## VSi₃C₄ (P3m1, #156), at the lattice parameters of NbSi₃C₄
r2SCAN meta-GGA results
net magnetic moment μ: 0.12 μB/atom

## In₄AlP₄As (Cm, #8)
PBEsol+D3 results
me*: 0.07 m_e